First-principles data

crystal  case  functional  remark  classical barrier for electron capture at charge state -2 (configuration-coordinate diagram) [eV]  Marcus activation energy for electron capture by the defect in charge state -2 [eV]
monoclinic hafnium(IV) oxide  As_Hf, total magnetic moment 1 μB for q = -2 and 0 μB for q = -3  DFT-r2SCAN  one charge is never the lowest (negative U); the same atoms are lower as another defect; such barriers missed their lab check, and real ones can be far lower  0.17  0.15